Calculated properties

[DFT (r2SCAN)] Nb₁₀O₁₉SiSr [#173]: energy separation to the next valence band of the same spin = 0.00 eV